compound & case & theory & remark & binding energy against the free atom (positive if bound) [eV] \\
\hline
single Mo adatom on Si(100)-(2×1), with one OH and one H on each dimer, and every OH on the same side of the row & surface reaction allowed & r2SCAN+rVV10 & this method missed its lab check; may include a change of the surface itself; an atom lies within the surface; it reacts with the surface, and a lower structure may well be missing & 3.63 \\
one Nb atom adsorbed on O-covered TiN(111) (1 ML O at the positions of the next N plane) & unreacted with the surface & RPBE & the same calculation in r2SCAN+rVV10 missed its lab check; an idealized termination & 4.71 \\